First-principles data

| Compound | Symmetry | System | Method | Remark | Result |
|---|---|---|---|---|---|
| trigonal Bi₂Mn₂Ca | P3̄m1 | - | r2SCAN | - | calculated band gap 0.51 eV |
| orthorhombic In₄BaP | Cmmm | - | r2SCAN | - | net magnetic moment μ 0.00 μ_B/atom |
| cubic ordered Sr₀.₇₅Ca₀.₂₅ | Pm3̄m | - | PBEsol | - | formation energy per atom 0.01 eV/atom |
| trigonal AlBe₃AgS₅ | P31m | - | DD-r2SCANH with spin-orbit coupling | - | difference between the lowest direct and fundamental band gaps (E_dir − Eg) in DD-r2SCANH 0.12 eV |
| orthorhombic CuTlSe | Pnma | temperature: 300 | Boltzmann equation in PET-MAD, on a structure that the potential relaxed and DFT didn't | - | wave-like tunneling fraction of κL at 300 K from the Boltzmann transport equation with a machine learning potential 15 %; MLIP-BTE ratio of four-phonon to total scattering for heat-conducting modes at T = 300 K 16 %; cutoff MFP giving half of the total lattice thermal conductivity at 300 K by the BTE with a machine-learned force field 3.0 nm |
| Zr5Sn3O | P63/mcm | - | r2SCAN | - | lowest principal value of ρe-ph at 300 K from the r2SCAN functional 38.65 uOhm cm; resistivity anisotropy ρ_max/ρ_min (r2SCAN) 3.97; Ziman resistivity ρe-ph at T = 77 K (r²SCAN) 11.74 uOhm cm; r2SCAN relative temperature coefficient of the electron-phonon resistivity, d(ln ρ)/dT, at 300 K 0.366 % per K; electron transport lifetime τtr at 300 K (Drude model, r2SCAN) 7.9 fs; plasma energy ħω_p (r2SCAN) 2.84 eV |
| triclinic SrCaTe₂O₆ | P1 | - | r2SCAN | - | formation energy per atom -2.06 eV/atom |
| hexagonal Be₂Cs₃I₇ | P6₃ | - | r2SCAN+rVV10 | - | average volume per atom 45.9 Å^3/atom |
| trigonal HfCaBr₆ | P3̄1m | - | r2SCAN+D3 | - | average volume per atom 34.5 Å^3/atom |
| orthorhombic AlPd₂ | Pnma | - | r2SCAN, from the optical spectrum | - | intraband plasma energy ħω_p 5.02 eV |
| orthorhombic Ag₂CdO₄C | Pmn2₁ | - | r2SCAN+rVV10 | - | crystallographic density Dx 6.02 g cm⁻³; E_compound − E_competing phases 223 meV/atom; cohesive energy of the solid 4.15 eV/atom |
| ScC2O3 | C2/m | - | r2SCAN+rVV10 | without LO-TO splitting | highest phonon wavenumber at q = 0 (without LO–TO splitting) 1860 cm^-1 |
| CaHf2N3 | P63/mmc | wavelength: 633, thickness: 10 | PBEsol, for the best-conducting or the mean polarisation | - | energy ħω_pl of the lowest plasma resonance (highest-conductivity or mean polarisation) 14.46 eV; photon energy at which the interband ε2 reaches 1 for the best-conducting or the mean polarization 0.77 eV |
| cubic AlAuSr | P2₁3 | - | r2SCAN | - | net magnetic moment μ 0.00 μ_B/atom |
| CaCuGeH | P-6m2 | - | PBE | - | calculated band gap 0.00 eV |
| monoclinic KNaI₂O₆ | P2₁ | - | r2SCAN | - | crystallographic density Dx 4.10 g cm⁻³; E_compound − E_competing phases 19 meV/atom; cohesive energy of the solid 3.10 eV/atom |